Computed values

Compound  Space group  System  Theory  Remark  Result
polar Pca2₁ phase of ZrO2 with 6.25 cat.% Gd and compensating vacancies on 1.56% of O sites  -  (001) layer biaxially strained by 0%, one Zr30Gd2O63 quasirandom cell, no configurational averaging  r2SCAN+rVV10  not checked against measurements  mean static relative permittivity at constant strain 26.5; clamped out-of-plane dielectric constant of the film (static) 31.4; ⟨ε∞⟩ 4.98; static dielectric tensor component ε11 at fixed strain, with 1 along the long axis a 21.2; ε22^S (static) 27.0; static dielectric tensor component ε33 at fixed strain, with 3 along the polar axis c 31.4
Cl-terminated Si0.5Ge0.5(100)-(2×1) (one Cl per dimer atom)  -  reaction Cl* + Si2H6 → H* + SiH2(SiH3)Cl, lateral cell area: 1.22 nm²  ωB97M-V//r2SCAN+rVV10  r2SCAN+rVV10 missed its lab check on barriers; a lower path may exist; one random arrangement of the alloy  ETS relative to the separated reactants 1.23 eV
SiO2 in the amorphous state  -  one Cl2 molecule  transition-state theory on rev-vdW-DF2 on r2SCAN+rVV10 geometries  not checked against measurements; a learned potential made the glass; may hold only below about 10^2 Pa; uncertain by an order of magnitude or more; a real film may be far more permeable  5-cell median of log₁₀ permeability at 25 °C in the dilute limit, with permeability in mol·m/(m²·s·Pa) -40.4
polar orthorhombic (Pca21) HfO2 with Be on 3.12% of the cation sites and compensating vacancies on 1.56% of the O sites  -  (111) film at +2% biaxial strain, one quasi-random Hf31BeO63 cell  r2SCAN+rVV10  -  cell volume divided by the number of cation sites 33.87 Å^3; average polar anion displacement relative to the fluorite structure 0.233 Å; mean of the two in-plane normal stresses (positive in tension) 5.5 GPa
reaction Mo(PhEt)* → Mo(cyclo[C(CHCH3)CHCHCHCHCH])* + H* on Mo(321)  -  PhEt: ethylbenzene  rev-vdW-DF2  this method missed its lab check; the barrier may be too low, as DFT didn't follow the whole path  forward activation barrier from the adsorbed reactant 0.34 eV
W(110) (clean surface)  -  ordered monolayer of the phosphonic acid C8H19O3P (R-PO(OH)2 → RPO3H* + ½ H2, R = octyl), surface density 4.72 molecules per nm², 1 in each cell  rev-vdW-DF2  not checked against measurements  per-molecule reaction energy ΔEr (from the uncoated surface and gaseous reactant, ΔEr < 0 favorable) -3.43 eV; SAM formation energy per area vs the unfunctionalized surface and gas-phase precursor (favorable when negative) -16.2 eV/nm²; work function of the surface without the monolayer 5.07 eV
amorphous indium zinc oxide with an atomic In:Zn ratio of 2:1  -  O atom (bonded to 2 In and 1 Zn; 3.48 Å from the defect) at an O vacancy (charge 0; the missing O was bonded to 3 In and 1 Zn; nearest metals In at 1.7 Å, Zn at 1.8 Å, In at 2.2 Å, In at 3.0 Å and In at 3.3 Å)  r2SCAN  not checked against measurements; a learned potential made the glass; it may ionize in a larger cell; with the core hole its sign may differ  initial-state chemical shift of the O 1s binding energy from its mean in the defect-free film -0.38 eV; O 1s binding energy shift without final-state effects, relative to the same atom in the absence of the defect -0.03 eV
(CH3)2NNH2 adsorbed on Hf/N-terminated HfN(100)  -  -  r2SCAN+rVV10//rev-vdW-DF2  the same calculation in rev-vdW-DF2 missed its lab check; the program warned about an electronic state  adsorption energy (negative values indicate binding) -1.62 eV; ΔE_form with CH4, NH3 and H2 gases as the energy reference 2.13 eV
RhAl(001)/PbTiO3(001)/RhAl(001) capacitor (P4mm film, Rh-terminated electrodes) under short-circuit boundary conditions  -  17 cation planes thick, ending in PbO, CsCl-type RhAl strained to fit the film, abrupt single-domain model, at the interface that the polarization points away from  r2SCAN+rVV10  not checked against measurements; the electrode is strained by up to 7.8%  density of atomic contacts across the interface between film-side O and electrode-side Rh 6.6 per nm²; shortest O(film)–Rh(electrode) distance 1.95 Å; average O(film)–Rh(electrode) contact distance 1.95 Å; density of atomic contacts across the interface between film-side Pb and electrode-side Rh 6.6 per nm²; shortest Pb(film)–Rh(electrode) distance 2.67 Å; average Pb(film)–Rh(electrode) contact distance 2.67 Å
cubic scandium oxide  -  scandium-site lanthanum, Wyckoff 8a site with 6 O neighbours, mean distance 2.12 Å, under the most favourable growth conditions, Δμ_La = -7.85 eV and Δμ_Sc = -8.01 eV relative to the elemental phases  r2SCAN with HSE06 band edges + a polaron self-interaction correction  not checked against measurements  E_f(q = +1, EF = E_VBM) 0.94 eV
β-silicon nitride  P6_3/m, #176  carbon interstitial, M_tot = 1 μ_B at q = -1, M_tot = 0 μ_B at q = -2, metastable state at q = -1  r2SCAN  other motions may carry the capture; such barriers missed their lab check, and real ones can be far lower  Marcus barrier for electron capture in charge state -1 0.28 eV
surface-bound SiBr2 on (210)-oriented TiSi (silicon termination, axial lengths b < c < a)  -  -  rev-vdW-DF2  -  smallest bond length between Br of the adsorbate and Ti of the surface 2.69 Å; smallest bond length between Si of the adsorbate and Ti of the surface 2.44 Å; shortest adsorbate-surface Si-Si bond length 2.82 Å; length of the longest Br-Si bond within the adsorbed species 2.44 Å
5-layer stack of WS2 in AbA CaC BcB CbC BaB stacking  -  atomic planes listed from the bottom, A/B/C for anions and a/b/c for cations  optB86b-vdW  not checked against measurements  calculated band gap 1.09 eV
gas-phase reaction Sb(iPr)Cl2 → SbCl2 + iPr  -  -  PBE0-D3(BJ)  -  d_reactant(Sb-C), leaving ligand 2.170 Å; summed Wiberg-Mayer bond order to the departing ligand 0.89; relaxed force constant of the bond that breaks 183 N/m; q_Bader(leaving ligand) in the reactant -0.25 e; unrelaxed electronic dissociation energy 256 kJ/mol
shorted capacitor of wurtzite Al0.67Sc0.33N (0001) on Ti-ended TiN(111) and under Ru(0001)  -  8 cation planes thick, ordered alloy with zigzag chains of the rarer cation, rock-salt TiN and hcp Ru strained to fit the film, abrupt single-domain model, at the bottom electrode  PBEsol on r2SCAN+rVV10 geometries  the same calculation in r2SCAN+rVV10 missed its lab check; the bottom electrode is strained by up to 5.6%; includes any change in the interface's bonding  change in the interfacial barrier EC − EF on ferroelectric switching (P away from minus toward the electrode) -0.91 eV
reaction Ni(CH2CHCH2)Cp(g) + AlI3(g) → NiAl(s) + 8/5 CpH(g) + 13/10 I2(g) + 2/5 HI(g)  -  -  optB88-vdW//rev-vdW-DF2  this method missed its lab check, putting depositions too far uphill  ΔE_elec of reaction 1.34 eV; ΔG at 200 °C with each gas at 1 bar 0.52 eV; ΔG at 300 °C with each gas at 1 bar 0.37 eV; ΔG at 400 °C with each gas at 1 bar 0.22 eV
silicon-rich hydrogenated amorphous silicon nitride (SiN:H) with 13% H (modelled as Si52N56H16)  -  reaction Si-N + H2 → Si-H + H-N of one molecule with one Si-N bond, at one 1.79 Å bond picked as typical, with the attacked Si bonded to 1 H, 2 N and 1 Si, and the leaving N to 3 Si at angles of 108° and 115° to the bond  r2SCAN+rVV10  barely checked against measurements; the glass is a bond-switching model; other bonds change too; probably about 0.2 eV too low, to judge by coupled cluster on molecules  TS energy (relative to the isolated molecule and bare glass) 2.51 eV; E_act with respect to the molecule's most favorable state next to the bond 1.92 eV
dissociation of adsorbed CNH into adsorbed CN and H on Mo/Si-terminated tetragonal MoSi2(110)  -  -  rev-vdW-DF2  not checked against measurements  energy change of the surface reaction, each species adsorbed on its own 0.33 eV
gas-phase reaction Ga(tBu)Cl2 → GaHCl2 + Me2C=CH2  -  -  CCSD(T)//PBE0-D3(BJ)  not checked against measurements  enthalpy of reaction at 298 K 102.9 kJ/mol
MoOBr4(ads) → MoBr4(ads) + O(ads) on Si-terminated Mo3Si(110)  -  -  harmonic transition-state theory on r2SCAN+rVV10//rev-vdW-DF2  the same calculation in rev-vdW-DF2 missed its lab check on barriers  log10(k1/s⁻¹), forward step, T = 200 °C 7.9; log10(k1/s⁻¹), forward step, T = 300 °C 8.8; log10(k1/s⁻¹), forward step, T = 400 °C 9.4; log10(k_rev/s⁻¹) at 300 °C, per site at unit coverages 7.0; log10 of the reactive sticking probability at 300 °C 0.0
Cu2O(100) with 5.6 bridging OH per nm² (a model of copper's native oxide)  -  reaction O-H* + HfCl4 → O-HfCl3* + HCl at a full inhibitor layer of 3-hexyne (bound by hexyne + H* → C6H11*; 2.8 per nm²), less one molecule per cell,, 1.43 nm² cell, gas at 10 Pa  transition-state theory on r2SCAN+rVV10  not checked against measurements; an unconfirmed saddle; other bonds change too; with estimated vibrations  Ea(from adsorbed state, 250 °C) in the Arrhenius rate law 0.21 eV; log10 of the first-order pre-exponential factor for reaction of the adsorbed species in s⁻¹ at 250 °C 13.1; base-10 logarithm of the unimolecular rate constant from the adsorbed state in s⁻¹ at 250 °C 11.1; log10 of the back-reaction rate constant in s⁻¹ at 250 °C 12.2; log10 of the reaction probability at 250 °C 0.0
bond-breaking step that turns adsorbed Al(C2H5)Cl2 into adsorbed Al(C2H5)Cl plus chlorine adatom on Al/Ir-terminated IrAl(110)  -  -  harmonic transition-state theory on r2SCAN+rVV10//rev-vdW-DF2  the same calculation in rev-vdW-DF2 missed its lab check on barriers  log10(k1/s⁻¹), forward step, T = 200 °C 10.3; log10(k1/s⁻¹), forward step, T = 300 °C 10.8; log10(k1/s⁻¹), forward step, T = 400 °C 11.1; log10(k_rev/s⁻¹) at 300 °C, per site at unit coverages 10.7; log10 of the reactive sticking probability at 300 °C 0.0
BSG (Si30B8O72, B:Si = 4:15)  -  reaction B-O + HF → B-F + H-O of one molecule with one B-O bond, at a single typical bond 1.36 Å long, where the attacked boron has 3 B–O bonds and the leaving oxygen has 1 O–B and 1 O–Si bonds 145° apart  PBE0-D3(BJ) on r2SCAN+rVV10 geometries  the glass is a bond-switching model; the attacked bond doesn't fully break  calculated Γ-point band gap of the cell at the transition state 8.21 eV; calculated Eg(Γ) of the product cell 8.08 eV
polar orthorhombic (Pca21) Hf0.5Zr0.5O2 with Cd on 3.12% of the cation sites and compensating vacancies on 1.56% of the O sites  -  stress-free, one quasi-random Zr16Hf15CdO63 cell  r2SCAN+rVV10  -  density 8.111 g/cc; effective polar vibrational mode frequency 306 cm-1